Calculated properties

When C7H13IO5 in C2 is calculated with r²SCAN+rVV10, the mean Bader basin volume (C) is 8.0 Å³, the mean Bader basin volume (H) is 4.6 Å³, the mean Bader basin volume (O) is 15.8 Å³ and the mean Bader basin volume (I) is 48.0 Å³.

When Y2HfAl9 in P4/mmm is calculated with r²SCAN, the mean interband ε2 from 800 to 2500 nm is 27.

We ran HSE06 on K2Ca(TeO3)2 in R-3m and found that its computed least direct gap is 4.93 eV, its computed band gap with spin-orbit coupling is 4.89 eV and its computed least direct gap with spin-orbit coupling is 4.93 eV.

We ran r²SCAN on Mg6Ga5Al in Immm and found that its nearest neighbours (Mg–Ga) is 2.87 Å and its nearest neighbours (Ga–Al) is 2.90 Å.

We ran r²SCAN on Na2MgAlF7 in Imma and found that its shear modulus is 45.2 GPa, its Young's modulus is 112 GPa, its Poisson ratio is 0.24, its density is 2.99 g/cm³, its hydrostatic bulk modulus is 71.2 GPa and its universal anisotropy index is 0.12. Measurements on it find a density of 2.96 g/cm³ (weberite, specific gravity of mineral).

When Mg5PdZn4 in P4/mmm is calculated with r²SCAN, the shear modulus is 27.7 GPa, the Young's modulus is 72.7 GPa, the Poisson ratio is 0.31, the density is 4.78 g/cm³, the hydrostatic bulk modulus is 63.9 GPa and the universal anisotropy index is 5.9.

When Li2CoSnO4 in C2 is calculated with r²SCAN+U, the electrons per atom (filled shells, O 2p) is 5.2 and the band centre from the valence band top (filled shells, O 2p) is -3.17 eV.

We ran r²SCAN+U on Na2CaVCl6 in R3 and found that its hole mass (in the ab plane) is 18 m_e and its hole mass (along c) is 12 m_e.

We ran r²SCAN on YTi2Pd9 in P4/mmm and found that its states at the Fermi level per eV per atom of its element (Y 4d) is 0.12, its states at the Fermi level per eV per atom of its element (Ti 3d) is 0.32 and its states at the Fermi level per eV per atom of its element (Pd 4d) is 0.031.

We ran r²SCAN on La5PtZn2 in Pbam and found that its electrons per atom (filled shells, La 5d) is 2.4, its band centre from the Fermi level (filled shells, La 5d) is -1.57 eV, its electrons per atom (filled shells, La 4f) is 0.2, its band centre from the Fermi level (filled shells, La 4f) is -1.38 eV, its electrons per atom (filled shells, Pt 5d) is 8.8 and its band centre from the Fermi level (filled shells, Pt 5d) is -3.69 eV.

When RhSeF in C2/m is calculated with HSE06, the computed least direct gap is 2.03 eV and the computed band gap with spin-orbit coupling is 1.96 eV.

We ran r²SCAN on filled skutterudite PrFe4P12 and found that its interband ε2 (3 eV) is 17 and its interband ε2 (5 eV) is 19.